crystal  symmetry  method  result
Sr8PdAu2  C2/m, no. 12  DFT-r2SCAN  magnitude of the Au quadrupole coupling constant 154 MHz; highest Au NQR frequency 78.3 MHz
LaIr2Al3  Cmcm, no. 63  DFT-r2SCAN  magnitude of the Ir quadrupole coupling constant 523 MHz; highest Ir NQR frequency 263 MHz
Na4LiOsO6  C2/m, no. 12  DFT-r2SCAN  magnitude of the Os quadrupole coupling constant 205 MHz; highest Os NQR frequency 108 MHz
Li2IrO4  C2/m, no. 12  DFT-r2SCAN  magnitude of the Ir quadrupole coupling constant 188 MHz; highest Ir NQR frequency 101 MHz
SrAuScTe3  P2_1/m, no. 11  r²SCAN+rVV10  magnitude of the Au quadrupole coupling constant 102 MHz; highest Au NQR frequency 55.4 MHz
Li4CoIrO6  C2, no. 5  r²SCAN+U  magnitude of the Ir quadrupole coupling constant 512 MHz; highest Ir NQR frequency 261 MHz
CaLa3Ir2  Ibam, no. 72  DFT-r2SCAN  magnitude of the Ir quadrupole coupling constant 169 MHz; highest Ir NQR frequency 87.7 MHz
Gd2IrAl4Ge2  I4/mmm, no. 139  DFT-r2SCAN  magnitude of the Ir quadrupole coupling constant 230 MHz; highest Ir NQR frequency 115 MHz
LaAu2GeSi  I4mm  DFT-r2SCAN  magnitude of the Au quadrupole coupling constant 132 MHz; highest Au NQR frequency 70.7 MHz
RbCuUS3  Cmcm, no. 63  DFT-r2SCAN  magnitude of the Cu quadrupole coupling constant 3.54 MHz; highest Cu NQR frequency 1.84 MHz
CaHgSiO4·H2O  Cc, no. 9  DFT-r2SCAN  magnitude of the Hg quadrupole coupling constant 486 MHz; highest Hg NQR frequency 246 MHz
Ba2AuIn  P4/mmm, no. 123  DFT-r2SCAN  magnitude of the Au quadrupole coupling constant 104 MHz; highest Au NQR frequency 51.8 MHz
HfIr2Au  P4/mmm, no. 123  DFT-r2SCAN  magnitude of the Ir quadrupole coupling constant 169 MHz; highest Ir NQR frequency 84.7 MHz; electric field gradient Vzz at Au -3.59 ×10²¹ V/m²; quadrupole asymmetry parameter for gold 0.00; magnitude of the Au quadrupole coupling constant 47.5 MHz; highest Au NQR frequency 23.7 MHz
CaAu2ZnAl  I-4m2  DFT-r2SCAN  magnitude of the Au quadrupole coupling constant 186 MHz; highest Au NQR frequency 96.9 MHz
LaHfZrIr2  I-4m2  DFT-r2SCAN  magnitude of the Hf quadrupole coupling constant 1733 MHz; highest Hf NQR frequency 371 MHz
NbIrZn  Cmcm, no. 63  DFT-r2SCAN  magnitude of the Ir quadrupole coupling constant 202 MHz; highest Ir NQR frequency 115 MHz
PdAlIrO6  P-31c, no. 163  DFT-r2SCAN  magnitude of the Ir quadrupole coupling constant 260 MHz; highest Ir NQR frequency 130 MHz
MgIrTaO6  P42nm  DFT-r2SCAN  magnitude of the Ir quadrupole coupling constant 519 MHz; highest Ir NQR frequency 262 MHz; quadrupole asymmetry parameter for tantalum 0.40
Rb3Cu2HgF9  C2, no. 5  r²SCAN+U  magnitude of the Hg quadrupole coupling constant 45.4 MHz; highest Hg NQR frequency 26.2 MHz
SrAu4Ga4  P4_2/nmc, no. 137  DFT-r2SCAN  magnitude of the Au quadrupole coupling constant 154 MHz; highest Au NQR frequency 78.2 MHz
La6NiAs2  P-62m, no. 189  r²SCAN+rVV10  magnitude of the As quadrupole coupling constant 16.9 MHz; highest As NQR frequency 8.58 MHz
MgHgTe2  R3m  r²SCAN+rVV10  magnitude of the Hg quadrupole coupling constant 2.01 MHz; highest Hg NQR frequency 1.00 MHz
HfZr2Au  P4mm, no. 99  DFT-r2SCAN  magnitude of the Au quadrupole coupling constant 277 MHz; highest Au NQR frequency 139 MHz
ScIr2SiB  I4mm, no. 107  DFT-r2SCAN  magnitude of the Ir quadrupole coupling constant 226 MHz; highest Ir NQR frequency 117 MHz; electric field gradient Vzz at B -0.02 ×10²¹ V/m²
Ca2IrCu3Ga4  P-4m2, no. 115  DFT-r2SCAN  magnitude of the Ir quadrupole coupling constant 98.0 MHz; highest Ir NQR frequency 49.0 MHz
CaIrGe2  Cmcm  DFT-r2SCAN  magnitude of the Ir quadrupole coupling constant 208 MHz; highest Ir NQR frequency 109 MHz
Rb2Pu3OsO12  P-1, no. 2  r²SCAN+U  magnitude of the Os quadrupole coupling constant 291 MHz; highest Os NQR frequency 148 MHz
La2IrS5  Pbam, no. 55  DFT-r2SCAN  magnitude of the Ir quadrupole coupling constant 106 MHz; highest Ir NQR frequency 54.2 MHz
La2Y3Ir2  C2/m, no. 12  DFT-r2SCAN  magnitude of the Ir quadrupole coupling constant 467 MHz; highest Ir NQR frequency 257 MHz
CuAu2Br6  P21/c  r²SCAN+rVV10  magnitude of the Au quadrupole coupling constant 96.5 MHz; highest Au NQR frequency 48.6 MHz
Ca2IrCu3Sn4  P-4m2, no. 115  DFT-r2SCAN  magnitude of the Ir quadrupole coupling constant 124 MHz; highest Ir NQR frequency 62.2 MHz
CaIr4Si3  P4/mmm, no. 123  DFT-r2SCAN  magnitude of the Ir quadrupole coupling constant 144 MHz; highest Ir NQR frequency 72.2 MHz